Calculated properties

Ir(CH2CHCHCH) adsorbed on the Ir (100) facet by rev-vdW-DF2 => shortest iridium-iridium bond from adsorbate to surface 2.54 Å, smallest bond length between C of the adsorbate and Ir of the surface 2.07 Å, longest C-C bond length in the adsorbate 1.50 Å, longest Ir-C bond length in the adsorbate 2.29 Å